Calculated properties

At the HSE06 level, a strontium–sulfur defect pair (Sr_Hf–S_O) in monoclinic HfO2 (P21/c, no. 14) (charge -1, spin 1/2, on the O site with 3 Hf at a mean 2.08 Å, about C1 symmetry, nucleus: O with 3 Hf at 2.06 to 2.25 Å and 1 S at 2.33 Å, 2.33 Å from the atom with the most spin) (remark: this charge is never the stable one) shows a smallest-magnitude principal value of the ¹⁷O hyperfine tensor of -10.8 MHz, an intermediate-magnitude principal value of the ¹⁷O hyperfine tensor of -11.6 MHz, a ¹⁷O A-tensor eigenvalue of largest magnitude of -154 MHz and a core-polarization contribution to the ¹⁷O isotropic hyperfine coupling constant of 40.8 MHz. According to HSE06, a titanium-on-zirconium substitution (Ti_Zr) in monoclinic ZrO2 (charge -1, spin 1/2, about C1 symmetry, nucleus: O with 3 Zr at 2.13 to 2.25 Å and 1 Ti at 2.20 Å, 2.2 Å from the atom with the most spin) has a smallest-magnitude principal value of the ¹⁷O hyperfine tensor of -0.52 MHz, an intermediate-magnitude principal value of the ¹⁷O hyperfine tensor of 3.58 MHz, a ¹⁷O A-tensor eigenvalue of largest magnitude of 3.75 MHz and a core-polarization contribution to the ¹⁷O isotropic hyperfine coupling constant of 0.02 MHz. At the HSE06 level, Y on Al's site next to Y on Al's site in alpha-Al2O3 (R-3c) (charge +2, spin 1, about C1 symmetry, nucleus: O with 3 Al at 1.89 to 2.01 Å and 1 Y at 2.52 Å, 7.33 Å from the atom with the most spin) shows a smallest-magnitude principal value of the ¹⁷O hyperfine tensor of 24.6 MHz, an intermediate-magnitude principal value of the ¹⁷O hyperfine tensor of 24.7 MHz, a ¹⁷O A-tensor eigenvalue of largest magnitude of -121 MHz and a core-polarization contribution to the ¹⁷O isotropic hyperfine coupling constant of 41.1 MHz. At the HSE06 level, Ti on Hf's site next to interstitial H in HfZrO4 (Pc) (polar orthorhombic phase, Hf and Zr in alternate (001) planes, charge -3, spin 1, about C1 symmetry, nucleus: O with 1 Hf at 2.00 Å, 1 Zr at 2.08 Å and 1 Ti at 2.22 Å, 2.22 Å from the atom with the most spin) shows a smallest-magnitude principal value of the ¹⁷O hyperfine tensor of 0.23 MHz, an intermediate-magnitude principal value of the ¹⁷O hyperfine tensor of 1.68 MHz, a ¹⁷O A-tensor eigenvalue of largest magnitude of 2.64 MHz and a core-polarization contribution to the ¹⁷O isotropic hyperfine coupling constant of 0.24 MHz.